Computed values

crystal; system; theory; remark; result
SiH(CH₃)₃(ads) → Si(CH₃)₃(ads) + H(ads) on Ir(111) at a Si precoverage of 7.8 nm⁻²; simulation cell of 1.03 nm² in the surface plane; r2SCAN+rVV10//rev-vdW-DF2; the same calculation in rev-vdW-DF2 missed its lab check on clean surfaces' barriers; "activation barrier from the adsorbed reactant 0.17 eV; energy of the transition state relative to the gas-phase reactant -0.26 eV"
Rh(C₂H₄)(acac)* → Rh(C₂H₄)* + acac* on Rh(100); acac: acetylacetonate; rev-vdW-DF2; this method missed its lab check; activation barrier from the adsorbed reactant 0.47 eV
elementary step CH₃CH₂I* → CH₃CHI* + H* on the Ru(0001) surface precovered by 3.1 Me-amd nm⁻²; 1.59 nm² cell, Me-amd: N,N'-dimethylacetamidinate; r2SCAN+rVV10//rev-vdW-DF2; "the same calculation in rev-vdW-DF2 missed its lab check on clean surfaces' barriers; the barrier may be too high, as the path starts above the reactants' lowest state; further bonds break past the saddle"; "activation barrier from the adsorbed reactant 1.74 eV; reverse activation barrier from the separately adsorbed products 0.38 eV; energy of the transition state relative to the gas-phase reactant 0.88 eV"
*CH₂C(CH)CH₂ → *CH₂C(C)CH₂ + *H on the Al/Ru-terminated RuAl(110) facet; -; optB88-vdW//rev-vdW-DF2; the same calculation in rev-vdW-DF2 missed its lab check; activation barrier from the adsorbed reactant 0.63 eV